First-principles data

optB88-vdW//rev-vdW-DF2 gives the Langmuir–Hinshelwood step cyclo[CCCH<sub>2</sub>CH<sub>2</sub>CH(O)CCH<sub>2</sub>CH](a) + O(a) → cyclo[CCCH<sub>2</sub>CH<sub>2</sub>CH(O)CCHCH](a) + OH(a) over Ir(100) (remark: not checked against measurements) a reaction energy with each species adsorbed separately of -0.11 eV.